LiCaPuCl6 (#163) was studied in r2SCAN+rVV10, where its spontaneous magnetization equals 0.25 T.
Mn2Pd5Al (Pbam) was studied in r²SCAN, where its spontaneous magnetization equals 0.93 T and its degree of spin polarisation at the Fermi energy equals 49 %.
CsNiGaF6 (#149) was studied in r2SCAN+U, where its spontaneous magnetization equals 0.15 T.
Ra2Am(BO3)2 (#12) was studied in r²SCAN, where its spontaneous magnetization equals 0.48 T and its degree of spin polarisation at the Fermi energy equals 97 %.
Within r²SCAN, Gd3OsAl3Ge2 (#189) is found to have a spontaneous magnetization of 1.37 T and a degree of spin polarisation at the Fermi energy of -15 %.
Fe2CoGaN (P4/mmm) was studied in r²SCAN, where its spontaneous magnetization equals 1.17 T and its degree of spin polarisation at the Fermi energy equals -64 %.
NbMnGe (#139) was studied in r²SCAN, where its spontaneous magnetization equals 0.66 T and its degree of spin polarisation at the Fermi energy equals 8 %.
Within r2SCAN+rVV10, CsCdRuCl6 (#5) is found to have a spontaneous magnetization of 0.042 T.
Within r²SCAN, MnNi5 (Cm) is found to have a spontaneous magnetization of 1.28 T and a degree of spin polarisation at the Fermi energy of -68 %.
Within r2SCAN+rVV10, Ba4MnAs4 (#137) is found to have a spontaneous magnetization of 0.12 T and a degree of spin polarisation at the Fermi energy of 98 %.
K3LaF7 (#8) was studied in r²SCAN, where its spontaneous magnetization equals 0.056 T and its degree of spin polarisation at the Fermi energy equals -100 %.
Within r²SCAN, LaCo3CuC (P6/mmm) is found to have a spontaneous magnetization of 0.047 T and a degree of spin polarisation at the Fermi energy of -18 %.
Within r²SCAN, Fe6Zn2Al (#12) is found to have a spontaneous magnetization of 1.57 T and a degree of spin polarisation at the Fermi energy of -38 %.
Rb3Tl3PuBr8 (#166) was studied in r2SCAN+rVV10, where its spontaneous magnetization equals 0.12 T.
Within r²SCAN, NiAgAu (#129) is found to have a spontaneous magnetization of 0.17 T and a degree of spin polarisation at the Fermi energy of -53 %.
Mn2Co2Pd2GaAl (#115) was studied in r²SCAN, where its spontaneous magnetization equals 1.13 T and its degree of spin polarisation at the Fermi energy equals 46 %.
Within r²SCAN, ZrTaO4 (P21/c) is found to have a spontaneous magnetization of 0.084 T and a degree of spin polarisation at the Fermi energy of 33 %.
Within r²SCAN, CsPt4O8 (R-3m) is found to have a spontaneous magnetization of 0.048 T and a degree of spin polarisation at the Fermi energy of 100 %.
Within r²SCAN, Ni4PdPt4 (#139) is found to have a spontaneous magnetization of 0.46 T and a degree of spin polarisation at the Fermi energy of -42 %.
Rb3GdSi2O7 (#194) was studied in r²SCAN, where its spontaneous magnetization equals 0.38 T.
Na2BaGdF8 (#119) was studied in r²SCAN, where its spontaneous magnetization equals 0.38 T and its degree of spin polarisation at the Fermi energy equals 100 %.
Within r²SCAN, Fe7Sn8 (P2/m) is found to have a spontaneous magnetization of 0.71 T and a degree of spin polarisation at the Fermi energy of -27 %.
Within r2SCAN+rVV10, Rb3YNp2Se6 (#12) is found to have a spontaneous magnetization of 0.25 T.
Within r2SCAN+U, CsTlNpBr6 (#163) is found to have a spontaneous magnetization of 0.093 T.